When Ni2Sc2Sn [P4/mbm, #127] is calculated with r2SCAN, the g(EF) is 0.70 per eV per atom. When WFeNiIr [I-4m2] is calculated with r2SCAN, the g(EF) is 0.48 per eV per atom. When BiSSc2 [R3m, #160] is calculated with r2SCAN, the g(EF) is 0.74 per eV per atom. We ran r2SCAN on Ba3Cu2Ga3 [C2/m, #12] and found that its g(EF) is 0.65 per eV per atom. When Mg2MnPd6 [P4_2/mnm, #136] is calculated with r2SCAN, the g(EF) is 0.34 per eV per atom. When Mo4PdTi5 [P4/mmm, #123] is calculated with r2SCAN, the g(EF) is 1.28 per eV per atom. We ran r2SCAN on Fe8TaZr3 [R3m, #160] and found that its g(EF) is 0.62 per eV per atom. When NiPt5Te12 [C2/m] is calculated with r2SCAN+rVV10, the g(EF) is 0.31 per eV per atom. When Ag2Al3Sr2 [C2/m, #12] is calculated with r2SCAN, the g(EF) is 0.42 per eV per atom. We ran r2SCAN on Ir2RuTi [P4/mmm, #123] and found that its g(EF) is 1.01 per eV per atom. When CaSc2Se4Y [P2/m, #10] is calculated with r2SCAN, the g(EF) is 0.53 per eV per atom. When In2SbSc5 [I4/mcm, #140] is calculated with r2SCAN, the g(EF) is 0.73 per eV per atom. We ran r2SCAN on IrOsSc2 [Fm-3m, #225] and found that its g(EF) is 0.47 per eV per atom. We ran r2SCAN on FeNbSi2Y2 [P-4m2, #115] and found that its g(EF) is 0.60 per eV per atom. When Pd2Rh3Ta3 [Pmmm, #47] is calculated with r2SCAN, the g(EF) is 0.73 per eV per atom. We ran r2SCAN on Ni2RhSi2 [C2/m] and found that its g(EF) is 0.39 per eV per atom. We ran r2SCAN on Ba10Ca6Sr [C2/m, #12] and found that its g(EF) is 0.98 per eV per atom. When Bi2PZr6 [P-62m, #189] is calculated with r2SCAN, the g(EF) is 0.71 per eV per atom. We ran r2SCAN+rVV10 on La2P2Y [P4/mbm, #127] and found that its g(EF) is 0.81 per eV per atom. When In3IrNi2Y3 [P-62m, #189] is calculated with r2SCAN, the g(EF) is 0.84 per eV per atom. When Ce2RuRh3P4 [P-4m2] is calculated with r2SCAN, the g(EF) is 0.62 per eV per atom. When Ge3Pt5Sr2 [Ibam, #72] is calculated with r2SCAN, the g(EF) is 0.39 per eV per atom. We ran r2SCAN on InNbTi2 [P4/mmm, #123] and found that its g(EF) is 0.87 per eV per atom. We ran r2SCAN on CuGa3Pr [I4mm, #107] and found that its g(EF) is 0.27 per eV per atom.